- Hg₂SnSe₄ (mercury tin selenide) [I4̄, tetragonal]: optB86b-vdW magnetic moment per atom 0.00 Bohr magnetons per atom